First-principles data

According to PBEsol, a vacancy on O's site in α-Ga2O3 [R-3c] (defect charge of +2) (remark: a lower structure may have been missed; this charge state may not be the stable one) has a d(vac–Ga) for the 2 Ga atoms closest to the vacancy of 2.22 Å and a radial distance r from the vacancy to its 3rd to 4th nearest gallium atoms of 2.25 Å.